RhNaO2 (space group P6_3/mmc, #194) by DFT (r2SCAN) -> magnetic moment 0.00 μB/atom
GaBr2O6Cl (space group P1, #1) by DFT (r2SCAN) -> magnetic moment 0.00 μB/atom
Nb3Na2RbO9 (space group P3c1, #158) by r2SCAN+rVV10 -> magnetic moment 0.00 μB/atom
MgCa4Ge2N6 (space group Fddd, #70) by DFT (r2SCAN) -> magnetic moment 0.00 μB/atom
ScCa2AsO6 (space group C2/m, #12) by DFT (r2SCAN) -> magnetic moment 0.00 μB/atom
In4GeSiS4 (space group P2_1/m, #11) by hybrid DFT (HSE06) -> magnetic moment 0.00 μB/atom
Pb2Si2PoO8 (space group R-3m) by r2SCAN+rVV10 -> magnetic moment 0.00 μB/atom
SnZn2GeAs4 (space group I-4, #82) by DFT (r2SCAN) -> magnetic moment 0.00 μB/atom